Calculated properties

a-Si3N4 with 4.3 NH2/nm² and 4.3 NH/nm², etch step (*N)3Si(OH) + H2O(g) → (*N)2Si(OH)2 + *NH (H2O breaking the Si-N back bond), attack on the 1.77 Å bond of the Si with pre-reaction bonds to O (1.65 Å) and N (1.74, 1.75, 1.77 Å), in a cell of 1.16 nm²
functional: r2SCAN+rVV10
remark: one patch of a glass that a learned potential made; one site of one small amorphous model; the surface is metastable, as it has a lower form
Si-O distance at the transition state (a bond that the reaction forms): 1.97 Å
N-H distance at the transition state (a bond that the reaction forms): 1.16 Å
O-H distance at the transition state (a bond that the reaction breaks): 1.40 Å
Si-N distance at the transition state (a bond that the reaction breaks): 1.97 Å
lower bound on the transition state's imaginary frequency: 468 cm-1